Calculated properties

Q: What does HSE06 give for an N vacancy with added F near the interface of SiO2 on the polar faces of GaN (in the GaN, 1.3 Å away from interface 1 with SiO2, gallium face (0001)) (remark: one site in one model; its depth differs with its charge)?
A: The net spin moment, q = +2 is 0.00 μ_B, the shortest bond distance from the F atom, to a neighbouring Ga, charge state +2 is 2.075 angstrom and the IAO charge on the fluorine atom (q = +2) is -0.46 e.

Task: estimate the PBEsol on HSE06 geometries result for the (Ge_Si–Co_i) defect complex in elemental silicon (charge +1, spin 1, about C2v symmetry).
Answer: total net spin on cobalt atoms 1.31 electrons, total net spin on germanium atoms 0.01 electrons and total net spin on silicon atoms 0.68 electrons

Task: estimate the r2SCAN on r2SCAN+rVV10 geometries result for an unsupported (011) nanosheet comprising 6 cationic layers of orthorhombic Pca21-Hf0.5Zr0.5O2 ([001] polar axis, Hf and Zr on alternating atomic planes, pristine surfaces) (remark: not checked against measurements).
Answer: bulk energy difference ΔE, parent phase minus monoclinic (P21/c) phase 54.6 meV per cation

Task: estimate the r2SCAN+rVV10 result for an O atom (in C2F3O2; bonded to C, and to Ir of the surface; one of 2 alike) of reacted CF3COOH (split into C2F3O2 (on Ir) and H (on O)) on Ir(111), with a quarter layer of O in fcc hollows (2×2) (coverage 0.98 per nm²) (remark: other products may be lower).
Answer: oxygen–carbon bond length 1.25 angstrom, length of the O-Ir bond to the substrate 2.11 angstrom and z − z(top heavy atom of the adsorbate-free surface) 0.9 angstrom

Task: estimate the r2SCAN+rVV10 result for wurtzite GaN alloyed with B at 16.7% of the cation sites ((0001)-oriented film at +1% biaxial strain, single Ga40B8N48 special quasirandom structure).
Answer: volume per cation site 20.80 Å^3, ratio of the c to the a lattice parameter 1.611, mean wurtzite internal parameter u 0.3789 and in-plane film stress, averaged over the two in-plane directions (tensile > 0) 4.3 GPa

Q: What does scalar-relativistic r2SCAN give for the Cu + Zr system (two neutral atoms in free space) (Zr → Cu (at rest), vs. E_lab, classical scattering on the repulsive part of V(r), lowest state found) (remark: not checked against measurements)?
A: The nuclear stopping cross-section Sn(E) at E = 244 eV is 451 eV Å², the nuclear stopping cross-section Sn(E) at E = 731 eV is 856 eV Å², the nuclear stopping cross-section Sn(E) at E = 2436 eV is 1620 eV Å² and the nuclear stopping cross-section Sn(E) at E = 7307 eV is 2600 eV Å².

Q: What does DD-r2SCAN give for the point defect Ru_Ga in gallium mononitride (total magnetic moment 1 μB for q = 0 and 2 μB for q = -1, metastable configuration at q = -1) (remark: a lower electronic state was found; the carrier changes its orbital on the way; from an extrapolated curve; such barriers missed their lab check, and real ones can be far lower)?
A: The classical hole capture barrier at charge -1 from the configuration coordinate diagram is 2.32 eV.

Task: estimate the ωB97M-V/SMD//B3LYP-D4 with 12 explicit outer waters result for the complex formation step C2H3N3 + [Ga(C2H3N3)(H2O)5]³⁺ ⇌ [Ga(C2H3N3)2(H2O)4]³⁺ + H2O in aqueous medium (ligand, in any protonation state: 1,2,4-triazole) (remark: this method missed its lab check; the method's mean absolute error on like measurements is 1.8 log units; a structure keeps a stray imaginary mode).
Answer: log K for binding at 25 °C -2.4 and standard molar Gibbs energy of reaction at 25 °C 13.8 kJ mol⁻¹

Q: What does r2SCAN+rVV10 give for wurtzite AlN with Ca on 8.33% of the cation sites and Si on 8.33% of the cation sites ((0001) film at +3% biaxial strain, one quasi-random Al40Ca4Si4N48 cell)?
A: The ECN of N is 3.7 and the average bond length of N is 1.907 angstrom.

Task: estimate the PBEsol result for random vacancies on the Al sublattice of Mo3Al (space group Pm-3n, cubic) (defect-to-lattice-site ratio 12.0:100, corresponding to 48% of the aluminum positions).
Answer: g(EF), electronic density of states per atom at the Fermi level 0.83 states/(eV atom)

Q: What does harmonic transition-state theory on r2SCAN+rVV10//rev-vdW-DF2 give for the dissociation of adsorbed Hf(NH)Cl3 into adsorbed HfNCl3 and H on the Hf/N-terminated HfN(100) surface (remark: the same calculation in rev-vdW-DF2 missed its lab check on barriers; the program warned about an electronic state)?
A: The log10 kf(200 °C) in s⁻¹ is -5.3, the log10 kf(300 °C) in s⁻¹ is -2.1, the log10 kf(400 °C) in s⁻¹ is 0.1 and the log₁₀(k_−1/s⁻¹), reverse step, per site with θ = 1 for each reacting adsorbate, T = 300 °C is -1.7.

Q: What does r2SCAN+rVV10 give for MoO2Cl2 adsorbed on a full inhibitor layer of butylphosphonic acid (bound by BuPO3H2 → PC4H10O3* + ½ H2; 5.6 per nm²), less one molecule per cell, on bare TiN(100) (1.78 nm² cell) (remark: the adsorbed precursor is ionized, so this holds only at about one per cell)?
A: The nearest-neighbour distance from the molecule's Cl to inhibitor H is 2.76 angstrom, the height of the precursor's Mo relative to the undisturbed layer's topmost non-H atom is -0.1 angstrom and the total Bader charge of the adsorbed molecule is -0.43 e.

Q: What does DD-PBE0 give for Cl at an interstitial site in amorphous In-Ga-Zn oxide (In:Ga:Zn = 1:1:4 at. ratio) (averaged over sites, Fermi level at EC, chemical potential from ½Cl2) (remark: a learned potential made the glass; not checked against measurements)?
A: The formation energy of the defect in the -1 charge state is -1.58 eV.

Task: estimate the ωB97M-V//r2SCAN+rVV10 result for a full inhibitor layer of ethanol (bound by EtOH → C2H5O* + H*, opening a bond of the surface) on methylated amorphous SiO2 (a model of SiOCH), with 2.8 Si-CH3 and 1.4 OH per nm² (1.45 nm² cell, 3.4 molecules per nm²) (remark: r2SCAN+rVV10 missed its lab check on layers' densities and losses; one patch of a glass that a learned potential made; sensitive to the site; the slab may have a lower form; this layer may not form).
Answer: mean reaction energy per molecule -0.83 eV and reaction energy for returning the most weakly bound molecule to the layer -0.72 eV

Q: What does HSE06 give for the point defect W_i in 4H-carborundum (4H polytype, charge +3, spin 1/2, about Cs symmetry, nucleus: C with 4 Si at 1.89 to 2.04 Å and 1 W at 2.17 Å, 2.17 Å from the atom with the most spin, mean of 2 alike)?
A: The isotropic ¹³C hyperfine coupling constant is 1.80 MHz, the axial component b of the carbon-13 hyperfine tensor (A∥ = a + 2b) is 5.58 MHz, the atomic spin population (Voronoi partitioning) is 0.057 electrons, the local s-channel spin population (PAW-sphere projection) is 0.001 electrons and the PAW-sphere p spin population of the atom is 0.027 electrons.

Q: What does HSE06 give for F on O's site in amorphous In2O3 (at an O site originally bonded to In at 2.04 Å, In at 2.05 Å, In at 2.10 Å) (remark: a learned potential made the glass; not checked against measurements; one site in one model; may include the glass's own relaxation; the ion has left its site, so it's more like an interstitial near a neutral vacancy)?
A: The E_CBM - E(+1/−1) is -0.59 eV.

Task: estimate the PBE0-D3(BJ)//ωB97X-D3(BJ) result for the gas-phase ion-pair formation e⁻ + ZnMe2(OMe2) → ZnMe(OMe2)⁺ + CH3⁻ + e⁻ (remark: not checked against measurements).
Answer: Eth (thermochemical, 0 K) 8.38 eV

Task: estimate the rev-vdW-DF2//r2SCAN+rVV10 result for the reaction O-H* + Ru(acac)2(CO)2 → O-Ru(acac)(CO)2* + Hacac (Ru(acac)2(CO)2 = bis(acetylacetonato)dicarbonylruthenium) on amorphous Ta2O5 with 4.7 OH per nm² (1.27 nm² cell) (remark: r2SCAN+rVV10 missed its lab check on barriers; crowded by its periodic images; one patch of a glass that a learned potential made; the saddle may be that of another motion; the slab has a lower form).
Answer: activation barrier from the adsorbed state 1.41 eV and transition-state level, with the zero of energy at the separated reactants -0.08 eV

Task: estimate the RPBE//r2SCAN+rVV10 result for an inhibitor layer of aniline (bound by aniline → C6H6N* + H*) on clean (001) surface of C54-type TiSi2 (1.57 nm² supercell) (remark: r2SCAN+rVV10 missed its lab check on layers' densities and losses; the full layer is bonded otherwise than a lone molecule; the slab has a lower form).
Answer: coverage at saturation, defined by site exhaustion or by further molecules gaining over 1.0 eV less than the first 3.8 molecules per nm²

Task: estimate the r2SCAN on r2SCAN+rVV10 geometries result for a C atom (in C4H4; bonded to H and C, and to 2 W of the surface) of reacted thiophene (split into C4H4 (on W) and S (on W)) on bare W(110) surface (areal coverage of 0.88 per square nanometer) (remark: other products may be lower).
Answer: net Bader charge of the carbon atom in the ground state -0.48 e, Bader charge of C with the core hole (hole charge included) -1.30 e and Bader electrons gained by the adsorbate upon core-hole creation (overestimates the charge transfer) 0.90

Q: What does ωB97M-V//r2SCAN+rVV10 give for the reaction H2S(g) → SH* + H* (dissociative adsorption; SH goes to the In atom and H to the P atom) at the two atoms of one dimer (bare In and bare P) on (2×4) mixed-dimer phase of the bare InP(001) surface (2.77 nm² surface cell) (remark: not checked against measurements)?
A: The binding energy before reaction (negative if bound) is -0.50 eV and the ΔE_rxn from the separated reactants to the product is -1.17 eV.

Task: estimate the r2SCAN+rVV10 with HSE06 band edges result for interstitial Mg in wurtzite CdS (space group P63mc) (remark: a further charge may be stable; a lower state may be missing).
Answer: maximum stable charge state 2 e and minimum stable charge q_min 0.00 e

Q: What does r2SCAN+rVV10 give for the reaction Hf(NEtMe)4 → HfC12H32N4* (in which the surface's N-Si bond parts; Hf(NEtMe)4 = tetrakis(ethylmethylamido)hafnium) on amorphous Si3N4 with 4.3 NH2 and 4.3 NH per nm² (2.33 nm² cell) (remark: this method missed its lab check on barriers; its edge-sharing tetrahedra may be unusually reactive; one patch of a glass that a learned potential made; other bonds change too; the slab has a lower form)?
A: The activation barrier from the adsorbed state is 1.42 eV and the transition-state level, with the zero of energy at the separated reactants is 0.17 eV.

Task: estimate the transition-state theory with Eckart tunneling on PW6B95-D3(BJ)//ωB97X-D3(BJ) result for the gas-phase oxidative addition Ru(chd)(CO)2 + HCl → RuH(chd)Cl(CO)2 (chd: 1,3-cyclohexadiene) (remark: the same calculation in ωB97M-V missed its lab check on rates; part of the path wasn't followed, so the barrier may be higher; a lower saddle may exist; overstated, as the saddle lies below the reactants; may be far slower at low pressure).
Answer: log10 of the high-pressure-limit rate constant (cm³ molecule⁻¹ s⁻¹) at 100 °C -11.8, log10 of the high-pressure-limit rate constant (cm³ molecule⁻¹ s⁻¹) at 200 °C -12.2, log10 of the high-pressure-limit rate constant (cm³ molecule⁻¹ s⁻¹) at 300 °C -12.4 and log10 of the high-pressure-limit rate constant (cm³ molecule⁻¹ s⁻¹) at 400 °C -12.5